Calculated properties

Crystal  Symmetry  Theory  Dy d partial density of states at the Fermi level [per eV per Dy atom]
Dy-Mg-Pd compound DyMgPd$_{2}$  Fm$\bar{3}$m, cubic  r²SCAN  0.84